DFT results

Within r2SCAN, AlGaO6Y2 (R3, #146) (remark: doubtful) is found to have a hole effective mass (harmonic mean over directions) of 1.838 m₀.